Simulation summary

| crystal | symmetry | theory | remark | result |
|---|---|---|---|---|
| CoPd₄Pt₃ | C2/m, no. 12 | DFT (r2SCAN) | - | μ0M 0.45 T; spin polarization at the Fermi level -39 % |
| La₄SiTe₃ | P2/c, no. 13 | r²SCAN+rVV10 | - | plasma frequency 3.00 eV; rms electron group velocity at EF 5.10 ×10⁵ m/s; bulk resistivity × electron mean free path 29.5 ×10⁻¹⁶ Ω m²; smallest principal plasma frequency 2.59 eV; max. plasma freq. 3.43 eV; best-axis ρλ 23.8 ×10⁻¹⁶ Ω m² |
| Sc₃Br₇Cl | Cm, no. 8 | r²SCAN+rVV10 | - | EFG Vzz (Cl) -1.29 ×10²¹ V/m²; EFG asymmetry (Cl) 0.06; modulus of the chlorine nuclear quadrupole coupling e²Qq/h 2.54 MHz; highest-frequency Cl NQR line 1.27 MHz |
| Sc₆O₅ | C2/m, no. 12 | DFT (r2SCAN) | metallic, and in good metals electrons carry most of the heat | κel at room temperature from the Wiedemann–Franz relation 8.6 W/mK; Pugh's ratio B/G 1.97; longitudinal wave velocity 7.98 km/s; vt 4.39 km/s; mean sound velocity vm 4.90 km/s; Debye temp. 635 K; κL,min 1.8 W/mK |
| KCuTcCl₆ | P3̄1c, no. 163 | r²SCAN+rVV10 | - | conduction-band effective mass 6.80 m₀ |
| Ta₄NbGe₃ | I4/mcm, no. 140 | DFT (r2SCAN) | - | Ta 5d contribution to N(EF) in states per eV per Ta atom 0.58; Nb 4d contribution to N(EF) in states per eV per Nb atom 0.50; Ge 4s contribution to N(EF) in states per eV per Ge atom 0.013; Ge 4p contribution to N(EF) in states per eV per Ge atom 0.090 |
| LaIr₂PdAl₄ | R3̄m, no. 166 | DFT (r2SCAN) | - | interband imaginary permittivity ε″ at 0.5 eV 44; interband imaginary permittivity ε″ at 0.75 eV 56; interband imaginary permittivity ε″ at 1 eV 42; interband imaginary permittivity ε″ at 1.25 eV 27; interband imaginary permittivity ε″ at 1.5 eV 20; interband imaginary permittivity ε″ at 2 eV 15 |
| AuTe₂S | P1̄, no. 2 | r²SCAN+rVV10 | - | bare conduction-electron plasma energy Ep 3.01 eV; lowest principal unscreened plasma frequency 1.82 eV; lowest plasmon energy 17.32 eV; solar energy absorption of an opaque layer 50 %; T_vis of a 10 nm film 23 %; width of the hyperbolic region 0.00 eV |
| Mg₂Au₄AlSn | R3̄m, no. 166 | DFT (r2SCAN) | - | perceptual lightness L* 91; a* 0.00; CIELAB yellow-blue coordinate b* 1; C* 1 |
| SrMgSbF | P4/nmm, no. 129 | DFT (r2SCAN) | - | band gap pressure coefficient -9.0 meV/GPa; calculated volume deformation potential of the band gap aV 0.41 eV; calculated direct band gap deformation potential ∂Eg,dir/∂ln V 0.54 eV; bulk modulus (K) 45.4 GPa |
| Sc₂TaFe₂ | Cmmm, no. 65 | DFT (r2SCAN) | - | logarithmic volume derivative of the magnetic moment 2.45; bulk modulus (K) 85.4 GPa |
| Na3WO3N | Pmn21 | r²SCAN shifted to the HSE06 gap | - | RI (long-wavelength limit) 1.75; high-frequency dielectric constant 3.06; real part of the complex refractive index at 589 nm 1.78; birefringence in the long-wavelength limit 0.162; birefringence at a wavelength of 589 nm 0.180; Abbe's number 31 |